| formula | space group | case | functional | remark | result |
|---|---|---|---|---|---|
| amorphous In-Ga-Zn oxide (In:Ga:Zn = 5:1:6) | - | Zn atom (bonded to 4 O; 3.78 Å from the defect) at an O vacancy holding one H (charge +1; as H on metal; the missing O was bonded to 2 In and 2 Zn; nearest metals Zn at 2.0 Å, In at 2.3 Å, Zn at 2.4 Å, In at 2.5 Å and Zn at 2.9 Å) | r2SCAN | such values missed their lab check; a learned potential made the glass | quadrupole coupling C_Q of ⁶⁷Zn -10.2 MHz; field-gradient asymmetry η 0.60 |
| a free-standing (011) film of 8 cation layers cut from polar orthorhombic (Pca21) Hf0.5Zr0.5O2 | - | polar axis c, Hf and Zr in alternate planes, with 1 × (F⁻ added on the positive face and H⁺ added on the negative face) per 37 Å² cell | r²SCAN+rVV10 | not checked against measurements; rough, as the bare film leaves this phase | energy change from the bare film (per pair of charges put on the faces, taking up HF, negative if favorable) -1.920 eV |
| a-InGaZnO (In:Ga:Zn = 1:1:2) | - | In atom (bonded to 5 O at 2.03 to 2.27 Å), pristine structure from quench run 2 | r2SCAN | such values missed their lab check, which had only other elements; a learned potential made the glass | quadrupole coupling C_Q of ¹¹⁵In 309 MHz; field-gradient asymmetry η 0.76 |
| bare W(110) | - | reaction pyrrole → C4H4N* + H* (by C-H scission), 1.13 nm² cell | RPBE//r²SCAN+rVV10 | not checked against measurements | reaction energy (from the separated reactants to the adsorbed products) -1.22 eV |
| the gas-phase dissociation MoH2Cl2 → MoHCl2 + H | - | - | PBE0-D3(BJ)//ωB97X-D3(BJ) | not checked against measurements | bond dissociation energy at 0 K 2.40 eV |
| AlCl3 adsorbed on bare α-MoO3(010) | - | coverage 0.77 per nm², intact | r²SCAN+rVV10 | - | deformation energy of the surface 0.19 eV; deformation energy of the adsorbate 0.27 eV; interaction energy of the deformed adsorbate and surface -1.56 eV; nonlocal dispersion term of the adsorption energy -0.33 eV; zero-point energy change on adsorption 0.03 eV; highest harmonic wavenumber of the adsorbate 581 cm-1 |
| the gas-phase reaction WO2Cl2 + HF → WO2FCl + HCl | - | - | ωB97M-V//PBE0-D3(BJ) | - | reaction enthalpy at 298 K -4.3 kJ/mol; Gibbs energy of reaction at 298 K and 1 bar -7 kJ/mol; Gibbs energy of reaction at 500 K and 1 bar -8 kJ/mol; Gibbs energy of reaction at 700 K and 1 bar -10 kJ/mol |
| diamond-cubic Ge | Fd-3m | Mo on Ge's site, neutral, 2 unpaired electrons, 1e20 defects/cm³ | r²SCAN + T-matrix and Boltzmann transport | this method missed its lab check; leaves out scattering by the defect's spin or reorientation | mean phonon-defect scattering rate from the force-constant change alone (0.5 THz) 0.038 ns⁻¹; mean phonon-defect scattering rate from the force-constant change alone (1 THz) 0.70 ns⁻¹; mean phonon-defect scattering rate from the force-constant change alone (1.5 THz) 5.4 ns⁻¹; mean phonon-defect scattering rate from the force-constant change alone (2 THz) 62 ns⁻¹; mean phonon-defect scattering rate from the force-constant change alone (3 THz) 57 ns⁻¹; mean phonon-defect scattering rate from the force-constant change alone (4 THz) 8.8 ns⁻¹ |
| Al1 Os1 | Pm-3m, No. 221 | V_Al–C complex, C neighbouring 4 Os and 1 Al, vacancy creation included, C from CH₄ precursor giving off H₂, Al removed to its elemental phase | r2SCAN | not checked against measurements | solution energy (without zero-point energy) 5.41 eV; solution energy (with zero-point energy) 4.84 eV |
| ZrI3 adsorbed on Si-terminated ZrSi2(021) (axes c < a < b) | - | - | detailed balance with unit sticking on optB88-vdW//rev-vdW-DF2 | the same calculation in rev-vdW-DF2 missed its lab check on binding energies | log10 of the desorption rate constant in s⁻¹ (200 °C) -22.7; log10 of the desorption rate constant in s⁻¹ (300 °C) -15.6; log10 of the desorption rate constant in s⁻¹ (400 °C) -10.7 |
| the aqueous conversion of [ZrCl2(OH)3(H2O)]⁻ (octahedral, singlet) to [ZrCl2(OH)3]⁻ (trigonal bipyramidal, singlet) | - | balanced by liquid water | LC-ωPBE-D3(BJ)/SMD//B3LYP-D4 with no outer waters | not checked against measurements | standard Gibbs energy change at 25 °C 13.5 kJ/mol |
| the gas-phase dissociative ionization e⁻ + C2F5 → CF3⁺ + CF2 + 2 e⁻ | - | parent molecule: pentafluoroethyl radical | CCSD(T)//ωB97X-D3(BJ) | not checked against measurements | thermochemical threshold energy at 0 K 11.41 eV |